{"formula": "TiNb5C6", "sg": "C2/m", "case": "neutral vacant C site, C-rich regime", "xc": "r2SCAN", "formation energy E_f [eV]": 0.17}
{"formula": "Ti2NbAlB8", "sg": "P6/mmm", "case": "(0001) surface", "xc": "r2SCAN", "surface energy per unit area [J/m^2]": 1.45}
{"formula": "LiMgInSe3", "sg": "Cm", "xc": "r2SCAN+rVV10", "formation energy per atom [eV atom⁻¹]": -1.15}
{"formula": "Cs2S2O6", "sg": "P63mc", "xc": "r2SCAN", "mass density [g cm⁻³]": 3.48, "signed distance to the hull of all other phases (positive above) [meV atom⁻¹]": 17, "atomization energy per atom [eV atom⁻¹]": 4.19, "measured": "Cs2S2O6 (hexagonal K1_2, P6322): density = 3.49 g/cm³"}
{"formula": "Zn8Ta7O24(PO4)", "sg": "Cm", "xc": "r2SCANh", "computed E_gap [eV]": 5.08}
{"formula": "Tl3BO3", "sg": "P63/m", "case": "(10-11) surface", "xc": "r2SCAN", "ionisation energy [eV]": 4.25}
{"formula": "Na2Ni7O14", "sg": "P-1", "xc": "r2SCAN+U", "compression modulus [GPa]": 68}
{"formula": "NaY(PO4)F", "sg": "C2/m", "xc": "an estimate of Ce³⁺'s light (r2SCAN+U ΔSCF and a learned potential's force constants)", "predicted Stokes shift ΔS of the Ce³⁺ activator [eV]": 0.11, "estimated FWHM of each of the two Ce³⁺ emission bands at 300 K [meV]": 142}